Simulation summary

compound & case & method & remark & result \\
\hline
(10-10) wurtzite MnSe surface & 3.6 Å thick film & PBEsol & not the ground state; doubtful: the k-mesh, or the interpolation on it, may be too coarse & net magnetic moment μ 2.48 Bohr magnetons per atom \\
β-CNb$_2$ & - & r2SCAN+SOC & - & N(E) within ~0.4 eV of E$_F$ 0.438 states/eV per atom \\